First-principles data

formula	case	theory	density of states within about 0.4 eV of the Fermi level [states/eV per atom]
ε-Fe2N-type W2C	In-for-W substitution, 1 in 18	r2SCAN+SOC	0.473